| Crystal | Space group | System | Method | Remark | Result |
|---|---|---|---|---|---|
| orthorhombic Hf3CN2 (010) surface | Immm | - | r²SCAN | on (010), N next to Hf, H to C and Hf | ΔE‡_diss(NH3*, r²SCAN) 0.81 eV; r²SCAN transition state energy for dissociative chemisorption of NH3 -0.046 eV |
| Ce3GeTe2 | C2/m | (001) surface | r²SCAN | on (001), next to Ce | ΔE‡_diss(NH3*, r²SCAN) 1.00 eV; NH3 dissociated-state energy with the fragments next to each other (r2SCAN meta-GGA) -2.10 eV; r²SCAN transition state energy for dissociative chemisorption of NH3 -0.088 eV |
| orthorhombic ScCoSn (101) surface | Pnma | - | r²SCAN | on (101), N next to Co and Sc, H to Co | ΔE‡_diss(NH3*, r²SCAN) 0.68 eV; r²SCAN transition state energy for dissociative chemisorption of NH3 -0.482 eV |
| Ti3NbAl2 | P-3m1 | (11-20) surface | r²SCAN | on (11−20), N next to Nb and Ti, H to Ti | ΔE‡_diss(NH3*, r²SCAN) 0.55 eV; r²SCAN transition state energy for dissociative chemisorption of NH3 -0.453 eV |